rev-vdW-DF2//r²SCAN+rVV10 gives the etch step (*O)4Si + HF(g) → (*O)3SiF + *OH (HF breaking the Si-O back bond) on bare α-quartz SiO2(0001), closed by siloxane bridges (1.44 nm^2 surface supercell) (remark: r2SCAN+rVV10 missed its lab check on barriers; a higher saddle may lie on the way) an activation barrier (from the adsorbed state) of 1.78 eV, a transition-state energy (relative to the separated reactants) of 1.56 eV and a reverse barrier (from an intermediate) of 0.52 eV.